Calculated properties

Ti3Co3SiGe2 (space group P-6, #174); PW91; net spin moment 0.02 μB per atom
ordered Sn0.5Ge0.25Si0.25O2 (space group Cmm2, #35), neutral Si(Ge), 48-atom cell, from the pure elements; SevenNet-l3i5 (machine-learned potential); ΔEf -2.43 eV
Zr2Mo2S7Br (space group Pm, #6), close pair; PBE+D3(BJ); defect–defect interaction energy (negative if attractive) 0.048 eV
Al2AsSb (space group R3m); LDA; elastic constant C13 34.90 GPa; elastic constant C33 126.8 GPa; elastic constant C44 30.53 GPa; νH 0.271; HV (empirical estimate) 5.236 GPa; speed of sound (longitudinal, polycrystalline) 5.183 km s⁻¹
GeAsSe, neutral V(Ge) (site 2 of 2) in a sheet, 24-atom cell, from the pure elements; rSCAN (remark: doubtful: it includes the strain energy of another functional's geometry); ΔEf 2.63 eV
ordered Ga0.5Al0.5P0.5Sb0.5 (space group P3m1, #156), (11-20) facet, 8.3 Å film; revPBE; IP 5.00 eV
HInO2 (space group Pmn21); LDA (remark: doubtful: it includes the strain energy of another functional's geometry); ΔEf -1.73 eV atom⁻¹
zinc-blende Si0.5Ge0.5; LDA; ΔEf 0.01 eV atom⁻¹
SnCuO2 (space group P4mm, #99), atomically thin sheet, 4 layers; PBE+D3(BJ) (remark: doubtful); cleaving energy 0.50 J m⁻²
PtPdSi (space group Amm2, #38); r²SCAN; density of states N(E) averaged over approximately EF ± 0.4 eV 0.202 states/eV per atom
ordered Sn0.5Si4.5C (space group P3, #143); LDA (remark: doubtful: it includes the strain energy of another functional's geometry); energy of mixing ΔE_mix (reference states: SnSi3 and CSi3, both in space group P3) -27.97 meV/atom
Ba3HfTi2O9 (space group Pmm2, #25); PBE; cell parameter a 4.090 Å; b 12.13 Å; unit-cell edge length c 4.198 Å
ordered Cd0.25Mg0.25Zn0.5S0.5Se0.5 (space group P2, #3); PET-OMat-S (machine-learned potential); cell volume per atom 24.1 A^3/atom
Ag3In (space group P-6m2, #187), Au(Ag) (next to 9 Ag and 3 In), 16.7% Au; PBE (remark: doubtful); density of states N(E) averaged over approximately EF ± 0.4 eV 0.295 states/eV per atom
Hf3SSe5 (space group P3m1, #156), neutral V(S), 63-atom cell, from the pure elements; PBE (remark: doubtful: it includes the strain energy of another functional's geometry); ΔEf 3.77 eV
ε-Fe, (0001) facet, 9.6 Å film; PBEsol (remark: doubtful); surface energy 3.39 J m⁻² [expt.: Fe (Im-3m): mean surface energy = 2.1 J/m² (generally measured just below the melting point)]
CdI2-type SnSe2; PBE; computed minimum direct band gap 0.796 eV [expt.: smallest direct gap = 1.97 eV (CdI2 type, single crystal, 77 K, allowed direct transitions, optical absorption edge)]
Co (space group Fm-3m), (111) surface, 4.1 Å film; r²SCAN; work function 4.91 eV [expt.: Co (fcc, Fm-3m): work function = 5 eV]
calcite-type CdCO3, Ga(Cd), 25% Ga; LDA (remark: doubtful); total magnetization of the cell 0.000 μ_B; max. atomic spin moment ms 0.000 μ_B
B-Nb2O5 (space group C2/c, #15); PBE; computed largest spacing between adjacent energy levels near the Fermi level 2.566 eV; computed HOMO-LUMO gap 2.566 eV [expt.: Nb2O5 (phase not stated): band gap = 3.4 eV (approximate)]
4H-SiC (space group P63mc), Ga substituting for Si (site 2 of 2), 1 in 16; PBEsol; cell parameter a 3.093 Å; unit-cell edge length c 10.19 Å; average distance from the dopant site to its 4 nearest neighbors 2.013 Å; per-atom volume change ΔV/V0 1.371 %
Se3S (space group Im-3m); MACE-MPA-0 (machine-learned potential); cell volume per atom 22.0 A^3/atom
ZnSn2O5 (space group Cmcm, #63), (001) facet, 15.4 Å film; PBE (remark: doubtful: it includes the strain energy of another functional's geometry); surface energy 1.46 J m⁻²
CSi7 (space group Cm, #8), (010) facet, 9.1 Å film; r²SCAN; surface energy 1.34 J m⁻²